Calculated properties

Formula	Symmetry	Case	Theory	Remark	Result
rhombohedral CaSrSTe	R3m	-	HSE06	-	elastic stiffness constant C13 28.89 GPa; elastic stiffness constant C33 76.72 GPa; elastic stiffness constant C44 34.97 GPa; Poisson's ratio (Voigt–Reuss–Hill average) 0.235; speed of sound (longitudinal, polycrystalline) 4.544 km/s; transverse sound velocity vt of the polycrystalline aggregate 2.675 km/s
monoclinic C₆H₁₄S₅	C2	at a pressure of 3 GPa	HSE06+BSE	-	exciton binding energy (lowest direct state) 1.452 eV; E_opt (first bright exciton) 4.324 eV; n(589 nm) with excitonic effects 1.982
tetragonal MnAu₄Mg₃	I4/mmm	+2.25% biaxial strain parallel to (001)	PBEsol	-	net spin moment 0.50 μB/atom
tetragonal ordered Ge₀.₉Sn₀.₁	I4̄	+0.8% biaxial strain parallel to (001)	PBEsol+SOC	-	density of states within about 0.2 eV of the Fermi energy 0.019 states/eV per atom
hexagonal TaSn	P6₃/mmc	-	r2SCAN	-	density ρ 9.120 g/cm3; mean nearest-neighbour distance 2.739 Å; a 4.796 Å; c 5.478 Å; ⟨d⟩ from the Ta site to its 4 NNs 2.754 Å
tetragonal NbAg₈	I4/mmm	-	PBEsol+SOC	-	density of states within about 0.2 eV of the Fermi energy 0.705 states/eV per atom
ScTiGeN	P-3m1	-	HSE06	-	density of states within about 0.2 eV of the Fermi energy 0.404 states/eV per atom; G_VRH 94.90 GPa; polycrystalline Young's modulus (Hill) 234.9 GPa; elastic stiffness constant C11 255.9 GPa; elastic stiffness constant C12 85.67 GPa; elastic stiffness constant C13 89.65 GPa
monoclinic Sr₂HgPBi	P2₁/m	-	r2SCAN	-	mean first-shell distance at the Hg site 2.463 Å
tetragonal W₄Ag	I4/m	-	EAM (force field)	-	elastic stiffness constant C44 133.2 GPa; Poisson's ratio (Voigt–Reuss–Hill average) 0.295; speed of sound (longitudinal, polycrystalline) 4.946 km/s; transverse sound velocity vt of the polycrystalline aggregate 2.666 km/s; θD from elastic constants 347.9 K
tetragonal ordered SrTe₀.₂₅Se₀.₇₅	P4/mmm	-	SCAN	-	calculated minimum vertical band gap 2.349 eV
trigonal LaIrBiO₆	P3̄1c	-	SevenNet-l3i5 (machine-learned potential)	-	B0 95 GPa
tetragonal URuSn₅	P4/mmm	-	HSE06	-	net spin moment 0.34 μB/atom
monoclinic C₁₀H₆O₆	C2/c	at a pressure of 0.5 GPa	PET-OMAD-S+D3(BJ) (machine-learned potential)	-	softest optical mode frequency at q = 0 (negative if unstable) 58.98 1/cm
triclinic Au₂AlGaSSe₃	P1	-	r2SCAN	-	atomic volume 23.9 Å³/atom
rhombohedral ZnAs₂Te	R3m	-	BEEF-vdW	doubtful: the gap is so narrow that the bands may be inverted	electron effective mass m* 0.15 mₑ
hexagonal AgAuAl₂O₄	P6̄m2	-	r2SCAN	-	atomic volume 11.1 Å³/atom
trigonal SnGe₄Si₇	P3m1	+3% biaxial strain in (0001), no Poisson relaxation	PET-OMat-S (machine-learned potential)	-	strain-induced change in total energy 20.57 meV/atom; direction-averaged in-plane stress σip (positive for tension) 4.519 GPa
Ca2Ir4ZnSi3	P-4m2	-	BLYP	-	density of states within about 0.2 eV of the Fermi energy 0.316 states/eV per atom
LuIrAl	P-62m	-1.2% biaxial strain in the (0001) plane	r2SCAN	without LO-TO splitting	highest phonon wavenumber at q = 0 (without LO–TO splitting) 329 1/cm
ZrFe6Ge4Si2	P6/mmm	-	PET-OMat-S (machine-learned potential)	-	atomic volume 13.2 Å³/atom
tetragonal WFe₂Ni	P4/mmm	-	LDA	doubtful	G_VRH 172.2 GPa; polycrystalline Young's modulus (Hill) 439.0 GPa; elastic stiffness constant C11 500.2 GPa; elastic stiffness constant C12 206.9 GPa; elastic stiffness constant C13 263.7 GPa; elastic stiffness constant C33 453.6 GPa
hexagonal HfFeAs	P6̄2m	lattice fixed to that of NbFeAs	PBEsol	-	B0 253 GPa
rhombohedral Cd₂Zn₃STe₄	R3m	-	MACE-MPA-0 (machine-learned potential)	without LO-TO splitting	highest phonon wavenumber at q = 0 (without LO–TO splitting) 276 1/cm
Ti2AlRuN4	P-6m2	-	PET-OMat-S (machine-learned potential)	-	softest optical mode frequency at q = 0 (negative if unstable) -153.6 1/cm